First-principles data

LaScO2Se (space group Cmcm, No. 63) by r²SCAN shifted to the HSE06 gap -> photon energy hν at the 1 per micron onset of direct absorption 3.19 eV, calculated absorption threshold measured from the band-gap energy 0.12 eV, photon energy hν at the 10 per micron onset of direct absorption 3.37 eV, direct optical absorption coefficient α at λ = 589 nm 0.00 per μm, ideal PCE at 0.5 μm absorber thickness (direct transitions only) 2.7 %
BaTiO3 (barium metatitanate) (space group C2/c, No. 15) by r²SCAN shifted to the HSE06 gap -> photon energy hν at the 1 per micron onset of direct absorption 5.01 eV, calculated absorption threshold measured from the band-gap energy 0.15 eV, photon energy hν at the 10 per micron onset of direct absorption 5.14 eV, direct optical absorption coefficient α at λ = 589 nm 0.00 per μm, ideal PCE at 0.5 μm absorber thickness (direct transitions only) 0.0 %